crystal; space group; case; functional; remark; result
TaNbCN; P3m1, #156; neutral vacant tantalum site (next to 3 C and 3 N), 48-atom cell; HSE12s; -; electronic density of states near the Fermi level (within about 0.4 eV) 0.304 states/eV per atom
(11-20)-oriented SrCaAg2As2 surface; P-3m1, #164; 8.9 Å film; PBEsol; doubtful: the gap is so narrow that the bands may be crossed or inverted; calculated band gap Eg 0.04 eV
(11-20)-oriented NiAs-type NbS surface; P6_3/mmc, #194; 6.5 Å film; HSE06; -; calculated band gap Eg 0.00 eV
V4FeS4; I4/m; -; r²SCAN; -; "electronic density of states near the Fermi level (within about 0.4 eV) 0.612 states/eV per atom; electron spin polarization in an energy window around EF 5.64 %; highest spin moment of any atom 2.329 μB"
Zr4WZn3; P4/mmm; -; PBEsol; -; ΔEf -0.20 eV atom⁻¹
Ta6Ir5Ru3Al2; I4mm, #107; -; PBEsol; -; electronic density of states near the Fermi level (within about 0.4 eV) 0.702 states/eV per atom
chalcopyrite ZnGeAs2; I-42d; Se substituting for Zn, 1 in 16; PBEsol; -; substitution energy 2.20 eV
TaNb2; Cmmm; (010) surface, 6.9 Å film; SCAN+rVV10; doubtful: it includes the strain energy of another functional's geometry; E_surf 2.63 J/m2
BaPtCu; P-6m2, #187; barium-site strontium, 1 in 8; r²SCAN; -; "a 4.347 angstrom; lattice constant c 4.469 angstrom; average distance from the dopant site to its 12 nearest neighbors 3.330 angstrom; lattice volume change on a per-atom basis -1.144 %"
Zn3Hg5Se4Te4; Cm; -; r²SCAN; -; "average distance from Zn to its 4 nearest neighbors 2.571 angstrom; average distance from Hg to its 4 nearest neighbors 2.766 angstrom"
(1 0 0)-oriented Ta2VRu5 surface; Pbam, #55; 13.3 Å film; r²SCAN; -; "mean NN distance 2.504 angstrom; film thickness (nucleus to nucleus) 12.18 angstrom; separation of the closest pair of atoms 2.271 angstrom"
Na6AsBi; P-6m2, #187; -; PET-MAD-S 1.6 (machine-learned potential); -; ΔEf -0.52 eV atom⁻¹
(1 0 0)-oriented ThCr2Si2-type TbFe2Ge2 surface; -; 7.9 Å film; PBEsol+DMFT; -; "largest long-lived d-shell local moment in the paramagnetic state 1.624 μB; largest instantaneous d-electron local moment 2.185 μB"
(1 0 0)-oriented USbS surface; P4/nmm, #129; 4.0 Å film; PBEsol; -; E_surf 0.84 J/m2
Sn6Si3Ge; R3m, #160; -; PET-OMAD-S (machine-learned potential); -; "elastic stiffness constant C44 19.55 GPa; maximum zone-centre phonon frequency ω_max of the modelled cell 350.8 cm⁻¹; excess enthalpy over a mechanical mixture of R3m Sn3Ge2 and R3m Sn3Si2 4.187 meV atom⁻¹; polycrystalline Poisson's ratio ν (Hill average) 0.304; HV (empirical estimate) 3.494 GPa; aggregate compressional wave velocity VP 4.043 km s⁻¹"
Sn3Si5C2Ge6; P1; neutral C vacancy (next to 4 Si), 32-atom cell; HSE06; -; calculated electronic gap between occupied and empty levels 0.000 eV